Si3Ge (P-4m2) with a substitutional Bi concentration of 1.9×10²⁰/cm³ (0.521% of Si lattice sites), ordered alloy, periodic array of neutral dopants, site beside 2 Si and 2 Ge, at the undoped r2SCAN lattice, site symmetry mm2, no spin-orbit coupling; TASK on r²SCAN geometries (remark: not checked against measurements; another form is close in energy, and other methods may prefer it); change in VBM energy due to doping, with the host atom cores as reference: -0.008 eV; spectral weight retained by the valence band edge: 99 %; Bi character at the top of the valence band: 0.5 %; energy shift of the bottom of the conduction band on doping, with the cores of the host atoms lined up: -0.026 eV; spectral weight retained by the conduction band edge: 100 %; Bi character of the CBM: 0.6 %
(101) face of α-cristobalite SiO2 carrying 4.9 NH2 per nm², etch step (*O)2Si(OH)2 + H2O(g) + H2O(g) → (*O)Si(OH)3 + *OH + H2O(g) (H2O breaking the Si-O back bond, with a second H2O as the proton's relay; once the site has reacted with 1 H2O), 1.63 nm² cell; RPBE//r²SCAN+rVV10 (remark: r2SCAN+rVV10 missed its lab check on barriers; a better way to the gas may need less; a higher saddle may lie on the way; a lower path may exist; the surface is metastable, as it has a lower form); overall barrier height (greatest energy of any state above any preceding one, desorption steps included): 1.34 eV
W-doped Σ27 (115)[1-10] symmetric tilt grain boundary in fcc Cu, substituting for Cu, 3.01 solute atoms per nm²; LAK + Landauer transport (remark: the same calculation in r2SCAN missed its lab check on pure metals' clean boundaries; may depend on the cell's size; may not be converged); segregation-induced change in GB specific resistance: 0.408 fΩ m²; area-normalized resistance: 0.532 fΩ m²; mean electron reflection probability: 37.5 %; areal Landauer conductance: 0.7045 ×10¹⁵ S/m²
one Re atom on suspended single-layer 1H-WSe2 with two adjacent Se2 double vacancies, each an empty column, at the transition state for passing through; r²SCAN+rVV10; distance of the atom from the monolayer mid-plane: 0.00 angstrom; Re Bader charge: -0.23 e; local magnetic moment on the Re atom from Hirshfeld partitioning: 0.42 Bohr magnetons; net spin moment: 1 Bohr magnetons; distance of closest approach between Re and W atoms: 2.34 angstrom; distance of closest approach between Re and Se atoms: 2.71 angstrom